First-principles data

low-density a-InGaZnO₄ model with ρ = 4.75 g·cm⁻³, In atom (bonded to 5 O; 2.63 Å from the defect) at interstitial H (charge -1; as H on metal; nearest metals Ga at 1.6 Å, In at 2.6 Å, Zn at 2.7 Å, In at 3.4 Å and Ga at 3.6 Å)
functional: r²SCAN
remark: such values missed their lab check, which had only other elements; a learned potential made the glass; usually not the lowest form at this charge
¹¹⁵In quadrupole coupling C_Q (eQV_zz/h): -211 MHz
quadrupolar asymmetry: 0.74